Calculated properties

compound  symmetry  functional  remark  result
ScAgCuZn  F-43m, cubic  PET-MAD-S 1.6 (machine-learned potential)  -  formation energy -0.23 eV per atom
MgBeZnTe$_3$  P3m1, trigonal  PET-MAD-S 1.6 (machine-learned potential)  -  lowest optical phonon at the zone centre (negative if imaginary) 37.14 cm⁻¹; mean lattice thermal conductivity at 300 K 13.38 W/(m K); lattice thermal conductivity across the c axis at 300 K 15.21 W/(m K); lattice thermal conductivity along the c axis at 300 K 9.722 W/(m K); mean lattice thermal conductivity at 300 K with a single isotope of each element 14.23 W/(m K)
MgCdPb$_2$P$_4$  I-4, tetragonal  PBEsol  without LO-TO splitting  highest zone-center phonon frequency 353 cm⁻¹
RhPdZnGe  P4mm  BEEF-vdW  -  resistivity times mean free path, ρλ (in the basal plane) 11.09 10⁻¹⁶ Ω m²; resistivity times mean free path, ρλ (along c) 19.93 10⁻¹⁶ Ω m²